| compound | system | theory | remark | initial-state Ga 1s core-level binding energy shift relative to the Ga average in the defect-free film [eV] | Ga 1s binding energy shift in the initial-state approximation, relative to the same atom without the defect [eV] |
|---|---|---|---|---|---|
| a-InGaZnO4 | Ga atom (bonded to 5 O; 3.80 Å from the defect) at an O vacancy holding one H (charge +1; as H on metal; the missing O was bonded to 2 In and 1 Ga; nearest metals Ga at 1.8 Å, In at 2.2 Å, In at 3.0 Å, Ga at 3.7 Å and Ga at 3.7 Å) | r²SCAN | not checked against measurements; a learned potential made the glass; without the cell's charged background, about 0.2 eV higher per unit of positive charge; with the core hole its sign may differ | 0.07 | 0.02 |